First-principles data

When Zr$_6$RuN in P$\bar{1}$ is calculated with DFT-r2SCAN, the EFG V$_{zz}$ (Ru) is 13.1 ×10²¹ V/m², the asymmetry parameter of the electric field gradient at Ru is 0.06, the magnitude of C$_Q$(Ru) is 146 MHz, the maximum ruthenium nuclear quadrupole resonance (NQR) frequency is 43.8 MHz, the EFG V$_{zz}$ (N) is 1.38 ×10²¹ V/m² and the asymmetry parameter of the electric field gradient at N is 0.95.

We ran DFT-r2SCAN on Y$_3$Ni$_2$Ge$_4$ in C2/m and found that its mean Y Bader volume is 15.6 Å3, its mean Ni Bader volume is 14.9 Å3 and its mean Ge Bader volume is 23.0 Å3.

When cubic Sr$_2$CrSbO$_6$ is calculated with r2SCAN+U shifted to the HSE06 gap, the long-wavelength refractive index is 1.95, the high-frequency dielectric constant ε$_∞$ is 3.80, the refractive index at 589 nm is 1.98, the Abbe number (ν$_d$) is 40, the E$_{onset}$ (direct absorption, α = 1/μm) is 5.25 eV and the computed offset of the absorption onset above the band gap is 2.06 eV.

When CaMgPt$_2$P$_2$ in Pmc2$_1$ is calculated with DFT-r2SCAN, the EFG V$_{zz}$ (Ca) is 1.54 ×10²¹ V/m², the asymmetry parameter of the electric field gradient at Ca is 0.29, the magnitude of C$_Q$(Ca) is 1.52 MHz, the maximum calcium nuclear quadrupole resonance (NQR) frequency is 0.323 MHz, the EFG V$_{zz}$ (Mg) is -0.79 ×10²¹ V/m² and the asymmetry parameter of the electric field gradient at Mg is 0.53.

When TiFeAl$_2$ in F$\bar{4}$3m is calculated with DFT-r2SCAN, the Pugh's ratio B/G is 1.77, the longitudinal wave speed c$_L$ is 6.35 km/s, the transverse acoustic velocity is 3.61 km/s, the average speed of sound is 4.01 km/s, the Θ$_D$ is 498 K and the minimum lattice thermal conductivity is 1.3 W/m-K.

We ran r2SCAN shifted to the HSE06 gap on Rb$_2$NpO$_2$F$_4$ in C2/m and found that its refractive index at 589 nm at 35° to the c axis is 1.53, its refractive index n along [010] at λ = 589 nm is 1.55 and its refractive index at 589 nm for light polarized at 37° to a is 1.70.

When Y$_2$AgZn$_2$ in C2/m is calculated with DFT-r2SCAN, the elastic tensor component C$_{46}$ is 6.8 GPa.

When CaCu$_2$GaF$_8$ in C2/m is calculated with r2SCAN+U, the number of electrons in occupied 2p states per F atom is 5.7 and the occupied F 2p band centre relative to E$_F$ is -5.88 eV.

We ran DFT-r2SCAN on V$_4$GaAsN$_2$ in P$\bar{6}$m2 and found that its magnetic ordering temperature in the mean-field approximation is 297 K, its paramagnetic Curie temperature θ$_p$ is -445 K and its spin-wave bandwidth is 328 meV.

When NbPd$_6$Bi in P4/mmm is calculated with DFT-r2SCAN, the absorptive part of the interband relative permittivity at 0.5 eV is 45, the absorptive part of the interband relative permittivity at 0.75 eV is 40, the absorptive part of the interband relative permittivity at 1 eV is 51, the absorptive part of the interband relative permittivity at 1.25 eV is 47, the absorptive part of the interband relative permittivity at 1.5 eV is 32 and the absorptive part of the interband relative permittivity at 2 eV is 32.

When BaAuGe in P63/mmc is calculated with DFT-r2SCAN, the ⟨μ$_{spin}$(Ge)⟩ including induced moments is 0.15 μ_B.

When ScMgHfFe in P4mm is calculated with DFT-r2SCAN, the modulus of rigidity (G) is 36.1 GPa, the Young modulus is 92.5 GPa, the Poisson ratio (ν) is 0.28, the density is 6.46 g/cc, the bulk modulus B is 66.8 GPa and the universal anisotropic index is 2.2.

When TaMnP in Pnma is calculated with DFT-r2SCAN, the EFG V$_{zz}$ (Ta) is -6.86 ×10²¹ V/m², the asymmetry parameter of the electric field gradient at Ta is 0.03, the magnitude of C$_Q$(Ta) is 526 MHz, the maximum tantalum nuclear quadrupole resonance (NQR) frequency is 113 MHz, the EFG V$_{zz}$ (Mn) is 1.92 ×10²¹ V/m² and the asymmetry parameter of the electric field gradient at Mn is 0.43.

When Lu$_3$Ge$_4$ in Cmcm is calculated with DFT-r2SCAN, the CIELAB lightness is 77, the a* value is 2, the b* value is 1 and the colour coordinate C* (CIELAB) is 2.

When Zr$_2$VAu in P4/mmm is calculated with DFT-r2SCAN, the EFG V$_{zz}$ (Zr) is 0.88 ×10²¹ V/m², the asymmetry parameter of the electric field gradient at Zr is 0.00, the magnitude of C$_Q$(Zr) is 3.76 MHz, the maximum zirconium nuclear quadrupole resonance (NQR) frequency is 1.13 MHz, the EFG V$_{zz}$ (V) is 3.50 ×10²¹ V/m² and the asymmetry parameter of the electric field gradient at V is 0.00.

When Pd$_5$B in Cm is calculated with DFT-r2SCAN, the absorptive part of the interband relative permittivity at 0.5 eV is 88, the absorptive part of the interband relative permittivity at 0.75 eV is 65, the absorptive part of the interband relative permittivity at 1 eV is 48, the absorptive part of the interband relative permittivity at 1.25 eV is 34, the absorptive part of the interband relative permittivity at 1.5 eV is 29 and the absorptive part of the interband relative permittivity at 2 eV is 18.

We ran r2SCAN+rVV10 shifted to the HSE06 gap on RbCuMnTe$_2$ in I$\bar{4}$m2 and found that its refractive index at 589 nm (E ⊥ c) is 2.85 and its refractive index at 589 nm for light polarized along c is 2.66.

We ran r2SCAN+rVV10 on Rb$_2$MnFeSe$_4$ in Fddd and found that its shortest Fe–Se bond length is 2.36 Å, its shortest Mn–Se bond length is 2.38 Å and its shortest Rb–Se bond length is 3.54 Å.

We ran DFT-r2SCAN on BaCN$_2$ in P3$_1$21 and found that its r2SCAN band gap without spin-orbit coupling is 3.49 eV.

We ran DFT-r2SCAN on Rh$_4$Sn$_3$Te in Pm and found that its E$_{form}$ is -0.5 eV per atom.

We ran r2SCAN+rVV10 shifted to the HSE06 gap on monoclinic C₂₆H₃₉Cl₂DyN₂O₄ in C2 and found that its refractive index at 589 nm for light polarized at 32° to a is 1.62, its refractive index at 589 nm at 27° to the c axis is 1.74 and its refractive index n along [010] at λ = 589 nm is 1.77.

When Y5Pd4Cu in P4/mmm is calculated with DFT-r2SCAN, the mean Y Bader volume is 15.8 Å3, the mean Pd Bader volume is 27.4 Å3 and the mean Cu Bader volume is 24.6 Å3.

When YbFe$_2$Si$_2$ in I4/mmm is calculated with DFT-r2SCAN, the reflectance at 450 nm is 38 %, the reflectance at 550 nm is 46 %, the reflectance at 633 nm is 51 % and the reflectance at 650 nm is 52 %.

We ran r2SCAN+rVV10 on C$_{13}$H$_{16}$O$_4$S$_2$ in P2$_1$ and found that its computed bandgap energy is 4.5 eV.

When GeP in R3m is calculated with r2SCAN+rVV10, the shortest Ge–P bond length is 2.34 Å.

We ran DFT-r2SCAN on ScAlGe$_2$ in I4/mmm (remark: metallic, and in good metals electrons carry most of the heat) and found that its Pugh's ratio B/G is 1.76, its longitudinal wave speed c$_L$ is 5.28 km/s, its transverse acoustic velocity is 3.00 km/s, its average speed of sound is 3.34 km/s, its Θ$_D$ is 381 K and its minimum lattice thermal conductivity is 0.93 W/m-K.

We ran r2SCAN+rVV10 on C$_{26}$H$_{24}$N$_2$O$_6$ in P$\bar{1}$ and found that its Pugh's ratio B/G is 3.46, its longitudinal wave speed c$_L$ is 3.62 km/s, its transverse acoustic velocity is 1.65 km/s, its average speed of sound is 1.86 km/s, its Θ$_D$ is 267 K and its minimum lattice thermal conductivity is 0.89 W/m-K.

When AgCN in R3m is calculated with r2SCAN+rVV10 (remark: elastically unstable), the elastic tensor component C$_{11}$ is 22.4 GPa, the elastic tensor component C$_{12}$ is 9.8 GPa, the elastic tensor component C$_{13}$ is 20.2 GPa, the elastic tensor component C$_{33}$ is 423 GPa, the elastic tensor component C$_{44}$ is -0.8 GPa and the elastic tensor component C$_{14}$ is -1.1 GPa.

We ran DFT-r2SCAN on Zn2PdF6 in P-31m and found that its magnetic moment per atom is 0.0 μ_B/atom.

We ran r2SCAN+U on Cs2NpO2Br4 in C2/m and found that its magnitude of C$_Q$(O) is 1.26 MHz, its maximum oxygen nuclear quadrupole resonance (NQR) frequency is 0.375 MHz, its EFG V$_{zz}$ (Br) is -13.9 ×10²¹ V/m², its asymmetry parameter of the electric field gradient at Br is 0.94, its magnitude of C$_Q$(Br) is 103 MHz and its maximum bromine nuclear quadrupole resonance (NQR) frequency is 58.8 MHz.

We ran DFT-r2SCAN on Fe$_6$AlGe in P$\bar{6}$m2 and found that its cell volume per atom is 12 Å^3/atom.

When anti-K2NiF4-type Ca$_4$P$_2$O is calculated with DFT-r2SCAN, the mean Ca Bader volume is 13.8 Å3, the mean P Bader volume is 40.8 Å3 and the mean O Bader volume is 14.6 Å3.